{"compound": "a-LaAlO3", "system": "one Ar atom, at one cell's bottleneck, in a ring of 3 Al, 2 La and 5 O atoms, centred 1.95 Å from the nearest atom of the undisturbed glass, closest contact Ar to O 2.56 Å", "method": "rev-vdW-DF2 on r2SCAN+rVV10 geometries", "remark": "not checked against measurements; a learned potential made the glass; bonds of the glass change", "activation energy of permeability (peak of the lowest-barrier path across the glass, gas-phase reference) [eV]": 3.05, "diffusion barrier (highest point on the lowest-barrier path through the glass, relative to the lowest-energy site) [eV]": 2.05}
{"compound": "a-Al2O3", "system": "one triplet O2 molecule, at the migration bottleneck of one glass model, centred 1.63 Å from the nearest atom before gas insertion, tightest contact 1.92 Å from guest O to host Al", "method": "r2SCAN+rVV10", "remark": "not checked against measurements; a learned potential made the glass; bonds of the glass change; the search can miss sites where the gas takes an electron or reacts; for the intact gas, which may also react with the glass; the gas reacts beyond the saddle; the gas is partly an ion, which semilocal DFT favours; some of the gas's spin passes to the glass; a lower path may be missing", "activation energy of permeability (peak of the lowest-barrier path across the glass, gas-phase reference) [eV]": 4.72, "diffusion barrier (highest point on the lowest-barrier path through the glass, relative to the lowest-energy site) [eV]": 4.21, "zero-point energy correction to the permeation barrier [eV]": 0.05}
{"compound": "a-ZrSiO4", "system": "one Ar atom, at one cell's bottleneck, in a ring of 3 Zr, 3 Si and 6 O atoms, centred 0.77 Å from the nearest atom of the undisturbed glass, closest contact Ar to O 2.54 Å", "method": "rev-vdW-DF2 on r2SCAN+rVV10 geometries", "remark": "not checked against measurements; a learned potential made the glass; bonds of the glass change", "activation energy of permeability (peak of the lowest-barrier path across the glass, gas-phase reference) [eV]": 4.04, "diffusion barrier (highest point on the lowest-barrier path through the glass, relative to the lowest-energy site) [eV]": 3.42}
{"compound": "a-Nb2O5", "system": "one triplet O2 molecule, at one cell's bottleneck, in a ring of 7 Nb and 7 O atoms, centred 2.05 Å from the nearest atom of the undisturbed glass, closest contact O to O 2.31 Å", "method": "r2SCAN+rVV10", "remark": "not checked against measurements; a learned potential made the glass; bonds of the glass change; the search can miss sites where the gas takes an electron or reacts", "activation energy of permeability (peak of the lowest-barrier path across the glass, gas-phase reference) [eV]": 1.43, "diffusion barrier (highest point on the lowest-barrier path through the glass, relative to the lowest-energy site) [eV]": 1.75, "zero-point energy correction to the permeation barrier [eV]": 0.06}
{"compound": "a-As2Se3", "system": "one triplet O2 molecule, at the migration bottleneck of one glass model, centred 1.79 Å from the nearest atom before gas insertion, tightest contact 2.81 Å from guest O to host Se", "method": "PBE0-D3(BJ) on r2SCAN+rVV10 geometries", "remark": "not checked against measurements; a learned potential made the glass; the search can miss sites where the gas takes an electron or reacts; a lower path may be missing; the top is approximate, as no saddle converged", "activation energy of permeability (peak of the lowest-barrier path across the glass, gas-phase reference) [eV]": 0.79, "diffusion barrier (highest point on the lowest-barrier path through the glass, relative to the lowest-energy site) [eV]": 0.85}
{"compound": "Si52N56H16 supercell representing Si-rich amorphous SiN:H with 13 at% H", "system": "one NH3 molecule, single-cell bottleneck, center-to-nearest-atom distance 1.57 Å in the pristine glass, closest gas–glass approach 1.31 Å between H and H", "method": "PBE0-D3(BJ) on r2SCAN+rVV10 geometries", "remark": "not checked against measurements; the glass is a bond-switching model; bonds of the glass change; for the intact gas, which may also react with the glass; the gas only turns or shifts at the saddle; a lower path may be missing", "activation energy of permeability (peak of the lowest-barrier path across the glass, gas-phase reference) [eV]": 2.91, "diffusion barrier (highest point on the lowest-barrier path through the glass, relative to the lowest-energy site) [eV]": 3.90}
{"compound": "amorphous TiSi2O6", "system": "one HCl molecule, at one cell's bottleneck, in a ring of 3 Ti, 4 Si and 7 O atoms, centred 2.14 Å from the nearest atom of the undisturbed glass, closest contact H to O 1.67 Å", "method": "PBE0-D3(BJ) on r2SCAN+rVV10 geometries", "remark": "not checked against measurements; a learned potential made the glass; for the intact gas, which may also react with the glass", "activation energy of permeability (peak of the lowest-barrier path across the glass, gas-phase reference) [eV]": 1.08, "diffusion barrier (highest point on the lowest-barrier path through the glass, relative to the lowest-energy site) [eV]": 1.45}
{"compound": "a-Hf2Si2O5N2", "system": "one H2O molecule, at the migration bottleneck of one glass model, centred 1.69 Å from the nearest atom before gas insertion, tightest contact 1.40 Å from guest H to host O", "method": "r2SCAN+rVV10", "remark": "not checked against measurements; a learned potential made the glass; bonds of the glass change; for the intact gas, which may also react with the glass; the gas reacts beyond the saddle; a lower path may be missing", "activation energy of permeability (peak of the lowest-barrier path across the glass, gas-phase reference) [eV]": 2.75, "diffusion barrier (highest point on the lowest-barrier path through the glass, relative to the lowest-energy site) [eV]": 4.59, "zero-point energy correction to the permeation barrier [eV]": 0.08}